Task: estimate the HSE06 hybrid DFT result for a lanthanum–gallium defect pair (La<sub>Al</sub>–Ga<sub>Al</sub>) in corundum (Al<sub>2</sub>O<sub>3</sub>) (charge +2, spin 1, about C1 symmetry, nucleus: O with 2 Al at 1.89 to 1.94 Å, 1 Ga at 1.94 Å, 1 O at 2.17 Å and 1 La at 2.23 Å, 2.17 Å from the atom with the most spin).
Answer: isotropic ¹⁷O hyperfine coupling a -30.8 MHz, axial ¹⁷O hyperfine coupling b (A∥ = a + 2b) -23.8 MHz, quadrupole coupling eQVzz/h of ¹⁷O -3.85 MHz, field-gradient asymmetry η 0.54, net spin on the atom (in its Voronoi cell) 0.277 electrons and net s spin on the atom (in its PAW sphere) 0.009 electrons

Task: estimate the DD-PBE0 on HSE06 geometries result for a zirconium–silicon defect pair (Zr<sub>Hf</sub>–Si<sub>Hf</sub>) in HfO<sub>2</sub> (Pca2<sub>1</sub>) (charge +1, spin 1/2, about C1 symmetry, nucleus: O with 1 Si at 1.87 Å and 2 Hf at 2.10 to 2.23 Å, 2.22 Å from the atom with the most spin) (remark: the electron may be partly the host's own).
Answer: isotropic ¹⁷O hyperfine coupling a -49.8 MHz, axial ¹⁷O hyperfine coupling b (A∥ = a + 2b) -44.5 MHz, quadrupole coupling eQVzz/h of ¹⁷O -3.36 MHz and net spin on the atom (in its Voronoi cell) 0.265 electrons

Q: What does r2SCAN on HSE06 geometries give for an oxygen–sulfur defect pair (O<sub>i</sub>–S<sub>O</sub>) in low quartz (SiO<sub>2</sub>) (charge -1, spin 1/2, about C1 symmetry, nucleus: O with 2 Si at 1.59 to 1.77 Å, part of the defect, 2.4 Å from the atom with the most spin) (remark: this charge is never the stable one; in a test radical the isotropic part was over 25% off the all-electron value)?
A: The isotropic ¹⁷O hyperfine coupling a is -48.3 MHz and the axial ¹⁷O hyperfine coupling b (A∥ = a + 2b) is -33.9 MHz.

Task: estimate the HSE06 hybrid DFT result for a vacancy–magnesium defect pair (Vac<sub>O</sub>–Mg<sub>Hf</sub>) in HfZrO<sub>4</sub> (Pc) (polar orthorhombic phase, Hf and Zr in alternate (001) planes, charge +1, spin 1/2, on the O site with 2 Hf and 1 Zr at a mean 2.11 Å, about C1 symmetry, nucleus: O with 2 Zr at 2.03 to 2.29 Å and 1 Hf at 2.11 Å, 2.55 Å from the atom with the most spin) (remark: this charge is never the stable one).
Answer: isotropic ¹⁷O hyperfine coupling a -16.0 MHz, axial ¹⁷O hyperfine coupling b (A∥ = a + 2b) -16.2 MHz, quadrupole coupling eQVzz/h of ¹⁷O 2.04 MHz, field-gradient asymmetry η 0.86, net spin on the atom (in its Voronoi cell) 0.093 electrons and net s spin on the atom (in its PAW sphere) 0.003 electrons

Task: estimate the PBEsol on HSE06 geometries result for Li on Ga's site next to a vacancy of O in beta-Ga2O3 (C2/m) (charge -1, spin 1/2, on the O site with 3 Ga at a mean 1.91 Å and the Ga site with 6 O at a mean 2.00 Å, about C1 symmetry, nucleus: O with 3 Ga at 1.85 to 1.91 Å, 3.45 Å from the atom with the most spin) (remark: this charge is never the stable one).
Answer: isotropic ¹⁷O hyperfine coupling a -15.3 MHz, axial ¹⁷O hyperfine coupling b (A∥ = a + 2b) -2.15 MHz, quadrupole coupling eQVzz/h of ¹⁷O 6.81 MHz and net spin on the atom (in its Voronoi cell) 0.019 electrons

Task: estimate the HSE06 hybrid DFT result for a silicon–germanium defect pair (Si<sub>Zr</sub>–Ge<sub>Zr</sub>) in monoclinic ZrO<sub>2</sub> (charge +1, spin 1/2, about C1 symmetry, nucleus: O with 1 Si at 1.67 Å and 2 Zr at 2.44 to 2.61 Å, 2.14 Å from the atom with the most spin).
Answer: isotropic ¹⁷O hyperfine coupling a -72.8 MHz, axial ¹⁷O hyperfine coupling b (A∥ = a + 2b) -64.2 MHz, quadrupole coupling eQVzz/h of ¹⁷O 6.54 MHz, field-gradient asymmetry η 0.30, net spin on the atom (in its Voronoi cell) 0.388 electrons and net s spin on the atom (in its PAW sphere) 0.012 electrons

Task: estimate the DD-PBE0 on HSE06 geometries result for F on O's site next to Sr on La's site in hexagonal La2O3 (P-3m1) (charge +1, spin 1/2, on the O site with 6 La at a mean 2.73 Å, about C1 symmetry, nucleus: O with 4 La at 2.36 to 2.52 Å, 2.98 Å from the atom with the most spin) (remark: a lower, rearranged state exists).
Answer: isotropic ¹⁷O hyperfine coupling a -5.94 MHz, axial ¹⁷O hyperfine coupling b (A∥ = a + 2b) -9.25 MHz, quadrupole coupling eQVzz/h of ¹⁷O -1.52 MHz and net spin on the atom (in its Voronoi cell) 0.053 electrons

Q: What does HSE06 hybrid DFT give for a sodium–boron defect pair (Na<sub>Mg</sub>–B<sub>Mg</sub>) in B1 MgO (charge +1, spin 1/2, about C1 symmetry, nucleus: O with 4 Mg at 2.02 to 2.15 Å and 1 Na at 2.27 Å, with the most spin)?
A: The isotropic ¹⁷O hyperfine coupling a is -36.9 MHz, the axial ¹⁷O hyperfine coupling b (A∥ = a + 2b) is -116 MHz, the quadrupole coupling eQVzz/h of ¹⁷O is -14.9 MHz, the field-gradient asymmetry η is 0.09, the net spin on the atom (in its Voronoi cell) is 0.778 electrons and the net s spin on the atom (in its PAW sphere) is 0.010 electrons.

Task: estimate the HSE06 hybrid DFT result for substitutional cadmium on the titanium site (Cd<sub>Ti</sub>) in antiferrodistortive SrTiO<sub>3</sub> (charge -1, spin 1/2, about C1 symmetry, nucleus: O with 2 Ti at 2.02 to 2.09 Å, 1 O at 2.24 Å and 2 Sr at 2.64 to 2.80 Å, with the most spin) (remark: this charge is never the stable one; some of the distortion may be the host's own).
Answer: isotropic ¹⁷O hyperfine coupling a -57.9 MHz, axial ¹⁷O hyperfine coupling b (A∥ = a + 2b) -78.8 MHz, quadrupole coupling eQVzz/h of ¹⁷O -7.91 MHz, field-gradient asymmetry η 0.32, net spin on the atom (in its Voronoi cell) 0.499 electrons and net s spin on the atom (in its PAW sphere) 0.011 electrons

Q: What does HSE06 hybrid DFT give for a magnesium–copper defect pair (Mg<sub>Zn</sub>–Cu<sub>Zn</sub>) in wurtzite ZnO (P6<sub>3</sub>mc) (charge +1, spin 1, about C1 symmetry, nucleus: O with 1 Cu at 1.89 Å and 3 Zn at 1.99 to 2.04 Å, 1.89 Å from the atom with the most spin)?
A: The isotropic ¹⁷O hyperfine coupling a is -11.2 MHz, the axial ¹⁷O hyperfine coupling b (A∥ = a + 2b) is -8.72 MHz, the quadrupole coupling eQVzz/h of ¹⁷O is -1.93 MHz, the field-gradient asymmetry η is 0.43, the net spin on the atom (in its Voronoi cell) is 0.154 electrons and the net s spin on the atom (in its PAW sphere) is 0.004 electrons.

Q: What does PBEsol on HSE06 geometries give for a germanium–fluorine defect pair (Ge<sub>Y</sub>–F<sub>O</sub>) in cubic Y<sub>2</sub>O<sub>3</sub> (Ia-3) (charge -1, spin 1/2, on the Y site with 6 O at a mean 2.28 Å, about C1 symmetry, nucleus: O with 1 Ge at 1.92 Å and 3 Y at 2.26 to 2.42 Å, 1.92 Å from the atom with the most spin)?
A: The isotropic ¹⁷O hyperfine coupling a is -1.24 MHz, the axial ¹⁷O hyperfine coupling b (A∥ = a + 2b) is -6.74 MHz, the quadrupole coupling eQVzz/h of ¹⁷O is -2.93 MHz and the net spin on the atom (in its Voronoi cell) is 0.051 electrons.

Q: What does r2SCAN on HSE06 geometries give for a vacancy–aluminum defect pair (Vac<sub>O</sub>–Al<sub>Si</sub>) in zircon-type ZrSiO<sub>4</sub> (charge +2, spin 1/2, about C1 symmetry, nucleus: O with 2 Zr at 2.18 to 2.24 Å and 1 O at 2.45 Å, with the most spin) (remark: in a test radical the isotropic part was over 25% off the all-electron value)?
A: The isotropic ¹⁷O hyperfine coupling a is -96.2 MHz and the axial ¹⁷O hyperfine coupling b (A∥ = a + 2b) is -130 MHz.